First-principles data

SnCoNi2 (No. 216) was studied in MS1 (remark: doubtful: it includes the strain energy of another functional's geometry), where its formation energy per atom equals -0.12 eV atom⁻¹.